DFT results

Crystal & Space group & Case & Functional & Remark & Ratio of step energies (this one's per length to that of the B step (close-packed, with a triangular microfacet)) & Step formation energy per length (extrapolated to an isolated step from terraces 5.7 to 12.0 Å wide) [meV/Å] \\
\hline
Ni & Fm-3m & A-type step on the (111) surface, not reconstructed, height of one monolayer & PBEsol & the same calculation in r2SCAN+rVV10 missed its lab check & 1.07 & 180.3 \\